{"formula": "gaseous Se(OH)(OEt)", "case": "name: ethoxo(hydroxo)selenium", "xc": "binary-encounter-Bethe (BEB) theory on Hartree-Fock orbitals with an ωB97M-V threshold", "remark": "not checked against measurements", "total electron-impact ionization cross section at 70 eV [Å²]": 12.0, "total electron-impact ionization cross section at 100 eV [Å²]": 11.9, "total electron-impact ionization cross section at 200 eV [Å²]": 9.64, "total electron-impact ionization cross section at 500 eV [Å²]": 5.76, "total electron-impact ionization cross section at 1000 eV [Å²]": 3.51}
{"formula": "gaseous HfCp2F2", "case": "name: bis(cyclopentadienyl)difluorohafnium", "xc": "binary-encounter-Bethe (BEB) theory on Hartree-Fock orbitals with an ωB97M-V threshold", "remark": "not checked against measurements; Hartree-Fock's electronic state may differ from DFT's", "total electron-impact ionization cross section at 70 eV [Å²]": 25.2, "total electron-impact ionization cross section at 100 eV [Å²]": 25.1, "total electron-impact ionization cross section at 200 eV [Å²]": 20.6, "total electron-impact ionization cross section at 500 eV [Å²]": 12.4, "total electron-impact ionization cross section at 1000 eV [Å²]": 7.63}
{"formula": "gaseous nPr", "case": "name: propyl radical", "xc": "binary-encounter-Bethe (BEB) theory on Hartree-Fock orbitals with an ωB97M-V threshold", "remark": "not checked against measurements", "total electron-impact ionization cross section at 70 eV [Å²]": 8.27, "total electron-impact ionization cross section at 100 eV [Å²]": 8.04, "total electron-impact ionization cross section at 200 eV [Å²]": 6.34, "total electron-impact ionization cross section at 500 eV [Å²]": 3.69, "total electron-impact ionization cross section at 1000 eV [Å²]": 2.23}
{"formula": "gaseous WSCl3", "case": "name: trichlorosulfidotungsten", "xc": "binary-encounter-Bethe (BEB) theory on Hartree-Fock orbitals with an ωB97M-V threshold", "remark": "not checked against measurements; Hartree-Fock's electronic state may differ from DFT's", "total electron-impact ionization cross section at 70 eV [Å²]": 16.2, "total electron-impact ionization cross section at 100 eV [Å²]": 15.6, "total electron-impact ionization cross section at 200 eV [Å²]": 12.2, "total electron-impact ionization cross section at 500 eV [Å²]": 7.03, "total electron-impact ionization cross section at 1000 eV [Å²]": 4.23}
{"formula": "gaseous FeCl(CO)", "case": "name: carbonylchloroiron", "xc": "binary-encounter-Bethe (BEB) theory on Hartree-Fock orbitals with an ωB97M-V threshold", "remark": "not checked against measurements; Hartree-Fock's electronic state may differ from DFT's", "total electron-impact ionization cross section at 70 eV [Å²]": 8.49, "total electron-impact ionization cross section at 100 eV [Å²]": 8.50, "total electron-impact ionization cross section at 200 eV [Å²]": 7.15, "total electron-impact ionization cross section at 500 eV [Å²]": 4.48, "total electron-impact ionization cross section at 1000 eV [Å²]": 2.81}
{"formula": "gaseous PMe3", "case": "name: trimethylphosphine", "xc": "binary-encounter-Bethe (BEB) theory on Hartree-Fock orbitals with an ωB97M-V threshold", "remark": "not checked against measurements", "total electron-impact ionization cross section at 70 eV [Å²]": 12.6, "total electron-impact ionization cross section at 100 eV [Å²]": 12.0, "total electron-impact ionization cross section at 200 eV [Å²]": 9.27, "total electron-impact ionization cross section at 500 eV [Å²]": 5.31, "total electron-impact ionization cross section at 1000 eV [Å²]": 3.19}
{"formula": "gaseous CF2Br", "case": "name: bromodifluoromethyl radical", "xc": "binary-encounter-Bethe (BEB) theory on Hartree-Fock orbitals with an ωB97M-V threshold", "remark": "not checked against measurements", "total electron-impact ionization cross section at 70 eV [Å²]": 6.76, "total electron-impact ionization cross section at 100 eV [Å²]": 6.85, "total electron-impact ionization cross section at 200 eV [Å²]": 5.80, "total electron-impact ionization cross section at 500 eV [Å²]": 3.61, "total electron-impact ionization cross section at 1000 eV [Å²]": 2.24}
{"formula": "gaseous S(OH)2", "case": "name: dihydroxosulfur", "xc": "binary-encounter-Bethe (BEB) theory on Hartree-Fock orbitals with an ωB97M-V threshold", "remark": "not checked against measurements", "total electron-impact ionization cross section at 70 eV [Å²]": 6.65, "total electron-impact ionization cross section at 100 eV [Å²]": 6.66, "total electron-impact ionization cross section at 200 eV [Å²]": 5.52, "total electron-impact ionization cross section at 500 eV [Å²]": 3.35, "total electron-impact ionization cross section at 1000 eV [Å²]": 2.06}
{"formula": "gaseous HfCpCl3", "case": "name: trichloro(cyclopentadienyl)hafnium", "xc": "binary-encounter-Bethe (BEB) theory on Hartree-Fock orbitals with an ωB97M-V threshold", "remark": "not checked against measurements; Hartree-Fock's electronic state may differ from DFT's", "total electron-impact ionization cross section at 70 eV [Å²]": 22.5, "total electron-impact ionization cross section at 100 eV [Å²]": 21.9, "total electron-impact ionization cross section at 200 eV [Å²]": 17.2, "total electron-impact ionization cross section at 500 eV [Å²]": 10.0, "total electron-impact ionization cross section at 1000 eV [Å²]": 6.08}
{"formula": "gaseous GaMe2(OiPr)", "case": "name: isopropoxodimethylgallium", "xc": "binary-encounter-Bethe (BEB) theory on Hartree-Fock orbitals with an ωB97M-V threshold", "remark": "not checked against measurements", "total electron-impact ionization cross section at 70 eV [Å²]": 18.1, "total electron-impact ionization cross section at 100 eV [Å²]": 17.8, "total electron-impact ionization cross section at 200 eV [Å²]": 14.5, "total electron-impact ionization cross section at 500 eV [Å²]": 8.76, "total electron-impact ionization cross section at 1000 eV [Å²]": 5.41}
{"formula": "gaseous Zr(SH)4", "case": "name: tetrakis(sulfanyl)zirconium", "xc": "binary-encounter-Bethe (BEB) theory on Hartree-Fock orbitals with an ωB97M-V threshold", "remark": "not checked against measurements; Hartree-Fock's electronic state may differ from DFT's", "total electron-impact ionization cross section at 70 eV [Å²]": 19.4, "total electron-impact ionization cross section at 100 eV [Å²]": 18.2, "total electron-impact ionization cross section at 200 eV [Å²]": 13.7, "total electron-impact ionization cross section at 500 eV [Å²]": 7.75, "total electron-impact ionization cross section at 1000 eV [Å²]": 4.62}
{"formula": "gaseous CFBrI", "case": "name: bromofluoroiodomethyl radical", "xc": "binary-encounter-Bethe (BEB) theory on Hartree-Fock orbitals with an ωB97M-V threshold", "remark": "not checked against measurements", "total electron-impact ionization cross section at 70 eV [Å²]": 11.0, "total electron-impact ionization cross section at 100 eV [Å²]": 10.5, "total electron-impact ionization cross section at 200 eV [Å²]": 8.17, "total electron-impact ionization cross section at 500 eV [Å²]": 4.74, "total electron-impact ionization cross section at 1000 eV [Å²]": 2.86}